tetragonal Ba2VO4 [I4/mmm] by GGA-PBEsol -> elastic tensor component C13 73.37 GPa, elastic tensor component C33 170.2 GPa, elastic tensor component C44 40.92 GPa, highest spin magnetic moment among all atomic sites 0.619 Bohr magnetons, νH 0.293, speed of sound (longitudinal, polycrystalline) 5.454 km s⁻¹
tetragonal Ti3Zn2Si [P4/mmm] by DFT-LDA -> electronic density of states near the Fermi level (within about 0.2 eV) 0.903 states/eV per atom
HfTiTa8Mo2 [P-1] by PET-MAD-S 1.6 (machine-learned potential) -> Hill shear modulus 52.69 GPa, VRH-averaged elastic modulus E 141.0 GPa, maximum phonon frequency at Γ (simulation cell) 212.2 cm^-1, mixing enthalpy with respect to C2/m TiTa4Mo and C2/m HfTa4Mo 4.424 meV atom⁻¹, νH 0.338, speed of sound (longitudinal, polycrystalline) 3.868 km s⁻¹
antiperovskite Cr3PtN by PBEsol+DMFT (remark: not the ground state) -> largest lasting magnetic moment of any d shell in the paramagnetic regime 0.917 Bohr magnetons, largest instantaneous d-shell magnetic moment 2.243 Bohr magnetons, m*/m_band 1.946
orthorhombic Mg2CdZnSe4 [Pmm2] by vdW-DF3-opt1 -> electron effective mass 0.13 m_0
wolframite-type ScNbO4 [P2/c], +2% uniaxial strain parallel to [001] by BLYP -> cell volume per atom 12.3 Å³/atom
rhombohedral CsRbHCl [R3m] by LDA (VWN) (remark: doubtful) -> directionally averaged hole effective mass (harmonic mean) 5.416 m_0
orthorhombic ZrS2 [Pbca] by r2SCAN+D3(BJ)-ATM -> average ε∞ 10.79, static refractive index n(0) averaged over directions 3.285; vs lab value: ZrS2 (P-3m1): electronic permittivity 9.23 (in the basal plane, infrared reflectivity), refractive index 1.74 (along c)